Task: estimate the AM05 result for ordered AlTe0.5Se0.5 [C2, No. 5] (remark: doubtful: it includes the strain energy of another functional's geometry).
Answer: enthalpy of mixing ΔH_mix from the Fm-3m end members AlTe and AlSe 19.01 meV atom⁻¹